PBEsol predicts that Sn2ZnCdO6 (R3) (under uniaxial strain of +2.25% in the [0001] direction) has a unit-cell edge length a of 5.373 Å, a lattice constant c of 14.70 Å, a density ρ of 6.930 g/cc, an avg. NN distance rNN of 2.064 Å, a d_min(Zn–first shell) of 2.055 Å and a longest Zn–X distance (X = first-shell neighbor) of 2.316 Å.

PBEsol predicts that KFeF3 (potassium iron(II) fluoride) (P4/mmm) has a unit-cell edge length a of 4.071 Å, a lattice constant c of 4.138 Å, a density ρ of 3.679 g/cc, an avg. NN distance rNN of 2.211 Å, a d_min(K–first shell) of 2.879 Å and a longest K–X distance (X = first-shell neighbor) of 2.903 Å.

PBEsol gives Ru3CoNb2Ti2 (Fmmm) (-2.25% equibiaxial strain in (100)) (remark: doubtful) a unit-cell edge length a of 6.359 Å, a b of 8.457 Å, a lattice constant c of 8.530 Å, a density ρ of 9.320 g/cc, an avg. NN distance rNN of 2.645 Å and a d_min(Nb–first shell) of 2.645 Å.

PBEsol gives NiRuSi2 (P2_1) (under uniaxial strain of -2% in the [001] direction) a unit-cell edge length a of 4.584 Å, a b of 4.638 Å, a lattice constant c of 4.469 Å, a density ρ of 7.548 g/cc, an avg. NN distance rNN of 2.354 Å and a d_min(Ru–first shell) of 2.373 Å.

r2SCAN predicts that AuLiCl2 (R-3m) (under 9 GPa) has a unit-cell edge length a of 3.395 Å, a lattice constant c of 19.70 Å, a density ρ of 6.959 g/cc, an avg. NN distance rNN of 2.481 Å and an average Au-site bond length (6 nearest neighbors) of 2.734 Å.

PBEsol predicts that Zr3Ta3C4 (P-3m1) (at 5 GPa) has a unit-cell edge length a of 3.167 Å, a lattice constant c of 15.84 Å, a density ρ of 10.43 g/cc, an avg. NN distance rNN of 2.193 Å and an average distance from the Zr site to the atoms in its nearest-neighbour shell of 2.254 Å.

PBEsol predicts that a sheet of CoI2 has a unit-cell edge length a of 3.785 Å, an avg. NN distance rNN of 2.608 Å and a distance between the outermost atomic planes of 2.847 Å.

PBEsol gives Al8TaTi3 (Imm2) (+1% equibiaxial strain in (010)) a unit-cell edge length a of 3.969 Å, a b of 3.915 Å, a lattice constant c of 24.43 Å, a density ρ of 4.727 g/cc, an avg. NN distance rNN of 2.723 Å and a d_min(Ta–first shell) of 2.739 Å.